Simulation summary

At the r2SCAN meta-GGA level, V2O5 (P-1, #2) (6 GPa) shows a relative volume variation of -10.95 %.